DFT results

DFT-r2SCAN gives orthorhombic WIrO$_{4}$ [Cmmm, #65] (+0.5% (100) biaxial strain) an a of 6.535 Å, a b-axis length of 6.739 Å, a c-axis length of 3.058 Å, a crystal density of 10.85 g/cm³, an average nearest-neighbour interatomic distance of 1.974 Å and a minimum first-shell coordination distance d$_{min}$ of W of 1.922 Å.
DFT-r2SCAN predicts that Ti5Ni3Pd3Al [Imm2] (at 12 GPa) has an a of 4.015 Å, a b-axis length of 11.80 Å, a c-axis length of 6.754 Å, a crystal density of 7.904 g/cm³, an average nearest-neighbour interatomic distance of 2.530 Å and a minimum first-shell coordination distance d$_{min}$ of Al of 2.469 Å.